Calculated properties

compound & symmetry & system & method & result \\
\hline
Fe₃Sb₂O₄Br₄ & Cmce & - & HSE06 & computed monolayer band gap 2.79 eV \\
MgZn₇Se₈ & F4̄3m & Se antisite on the Zn site (Se_Zn), Wyckoff position 4b at (0.5, 0.5, 0.5) & HSE06 & emission linewidth at 300 K for electron capture by the +1 charge state 0.39 eV \\